PtCu2Al6 (Immm) by r²SCAN -> interband ε2 (3 eV) 18, interband ε2 (5 eV) 5.4
Ca2AgSi3 (Fddd) by r²SCAN -> resistivity times mean free path along worst axis 102 ×10⁻¹⁶ Ω m²
Nb2MoO6 (P2/c) by r2SCAN+U -> volume 11.9 Å³ per atom
Li2CuH3 (C2/c) by r²SCAN -> field gradient Vzz (Cu) 3.14 ×10²¹ V/m², field gradient's asymmetry (Cu) 0.30, quadrupole coupling size (Cu) 16.7 MHz, highest NQR line (Cu) 8.46 MHz
ZrS (zirconium monosulfide) (I4_1md) by r²SCAN -> elastic constant (C11) 273 GPa, elastic constant (C12) 94.7 GPa, elastic constant (C13) 87.2 GPa, elastic constant (C33) 246 GPa, elastic constant (C44) 93.1 GPa, elastic constant (C66) 136 GPa
BiSb3Te6 (Cm) by r2SCAN+rVV10 -> electron mass within layers 0.14 m_e, electron density of states mass 0.25 m_e, effective density of conduction states at 300 K 3.1e+18 per cm³, distance to the next conduction band 0.11 eV, hole mass 0.15 m_e, hole mass within layers 0.12 m_e
Y2Zr4Ga3N3 (C2/c) by r²SCAN -> states at the Fermi level per eV per atom of its element (Y 4d) 0.46, states at the Fermi level per eV per atom of its element (Zr 4d) 0.53, states at the Fermi level per eV per atom of its element (Ga 4s) 0.052, states at the Fermi level per eV per atom of its element (Ga 4p) 0.21, states at the Fermi level per eV per atom of its element (N 2p) 0.073
YPdPtAu (Pmmm) by r²SCAN -> resistivity times mean free path along worst axis 56.3 ×10⁻¹⁶ Ω m²
K2PtI2Br4 (I4/mmm) by r2SCAN+rVV10 -> hole mass (in the ab plane) 1.6 m_e, hole mass (along c) 0.59 m_e
MgRhIn5 (P4/mmm) by r²SCAN -> energy of formation -0.21 eV per atom
YBiFe2O6 (R3) by r2SCAN+U shifted to the HSE06 gap -> onset of direct absorption at 1 per μm 3.27 eV, computed onset above band gap 0.18 eV, onset of direct absorption at 10 per μm 3.52 eV, direct absorption at 589 nm 0.00 per μm, efficiency of an ideal solar cell 0.5 μm thick by direct absorption 2.2 %
ScCu3Ga2 (P63/mmc) by r²SCAN -> electrons per atom (filled shells, Sc 3d) 2.0, band centre from the Fermi level (filled shells, Sc 3d) -2.11 eV, electrons per atom (filled shells, Cu 3d) 9.7, band centre from the Fermi level (filled shells, Cu 3d) -3.60 eV, electrons per atom (filled shells, Ga 4s) 1.3, band centre from the Fermi level (filled shells, Ga 4s) -6.82 eV
defect pyrochlore CsFe2F6 (Pnma) by r2SCAN+U -> largest spin moment within a sphere 4.06 μB, mean spin splitting in the top 1 eV of filled states 0.000 eV, mean spin splitting in the bottom 1 eV of empty states 0.001 eV, best other order less best altermagnet 0.1 meV per magnetic atom
Sn6TeSe5 (C2/m) by r2SCAN+rVV10 -> volume 27.6 Å³ per atom
BaCeCrN4 (P2_1/m) by r²SCAN -> energy of formation -1.13 eV per atom
Sc3Ni2RuGa3 (P-62m) by r²SCAN -> elastic constant (C11) 210 GPa, elastic constant (C12) 104 GPa, elastic constant (C13) 94.6 GPa, elastic constant (C33) 151 GPa, elastic constant (C44) 49.7 GPa